First-principles data

| compound | symmetry | case | method | remark | result |
|---|---|---|---|---|---|
| monoclinic zirconium oxide | - | B dopant on an O site ($\mathrm{B_{O}}$), Wyckoff position 4e, coordinated by 3 Zr and 1 O at 2.21 Å on average, chemical potentials chosen to minimize the formation energy, μ_B = -1.4 eV and μ_O = -5.42 eV referenced to the elements | r2SCAN with HSE06 band edges | not checked against measurements | formation energy (charge -2, Fermi level at VBM) 13.64 eV; formation energy (charge -3, Fermi level at VBM) 18.08 eV |
| α-silicon nitride | - | Ta interstitial ($\mathrm{Ta_{i}}$), using elemental reference phases for the atomic chemical potentials | HSE06 | a lower state may be missing; a hybrid suits this metal reservoir poorly; not checked against measurements | formation energy (charge -2, Fermi level at VBM) 16.85 eV; formation energy (charge -3, Fermi level at VBM) 22.45 eV |
| hafnium dioxide | Pca2$_{1}$ | Pd dopant on a Hf site ($\mathrm{Pd_{Hf}}$), using elemental reference phases for the atomic chemical potentials | HSE06 | a hybrid suits this metal reservoir poorly; not checked against measurements | formation energy (charge -2, Fermi level at VBM) 16.03 eV; formation energy (charge -3, Fermi level at VBM) 19.94 eV; formation energy (charge -4, Fermi level at VBM) 24.51 eV |
| diamond (carbon) | - | Ca at a substitutional site ($\mathrm{Ca_{C}}$), best-case growth conditions for incorporation, μ_Ca = -0.85 eV and μ_C = 0.12 eV with the elemental standard states as zero | r2SCAN with HSE06 band edges | not converged with the cell's size; not checked against measurements | formation energy (charge +1, Fermi level at VBM) 15.39 eV; formation energy (charge 0, Fermi level at VBM) 17.10 eV; formation energy (charge -1, Fermi level at VBM) 19.62 eV; formation energy (charge -2, Fermi level at VBM) 23.58 eV; E$_{form}$ (E$_{F}$ at midgap) 16.97 eV |
| zinc-blende GeSi | F-43m | C on Ge's site, in the growth that favours it most, with chemical potentials relative to the elements of -0.59 eV for C and 0 eV for Ge | r2SCAN with HSE06 band edges | not checked against measurements | formation energy (charge 0, Fermi level at VBM) 2.34 eV; formation energy (charge -2, Fermi level at VBM) 5.16 eV; E$_{form}$ (E$_{F}$ at midgap) 2.34 eV |
| 3C-silicon carbide | F$\bar{4}$3m | Cu dopant on a C site ($\mathrm{Cu_{C}}$), best-case growth conditions for incorporation, μ_Cu = -0.1 eV and μ_C = -0.59 eV with the elemental standard states as zero | r2SCAN with HSE06 band edges | an unsure finite-size correction; not checked against measurements | formation energy (charge +3, Fermi level at VBM) 1.76 eV |
| zincite (zinc(II) oxide) | - | Mo dopant on a Zn site ($\mathrm{Mo_{Zn}}$), best-case growth conditions for incorporation, μ_Mo = -0.07 eV and μ_Zn = -0.08 eV with the elemental standard states as zero | r2SCAN with HSE06 band edges | not checked against measurements | formation energy (charge +2, Fermi level at VBM) -2.82 eV |
| ordered Hf$_{0.5}$Zr$_{0.5}$O$_{2}$ | Cmmm | Er dopant on a Zr site ($\mathrm{Er_{Zr}}$), best-case growth conditions for incorporation, μ_Er = -8.1 eV and μ_Zr = -9.04 eV with the elemental standard states as zero | r2SCAN with HSE06 band edges + a polaron self-interaction correction | the host itself is unstable; the chemical potentials are unsure; the guest's 4f shell is frozen; not checked against measurements | formation energy (charge 0, Fermi level at VBM) 1.97 eV |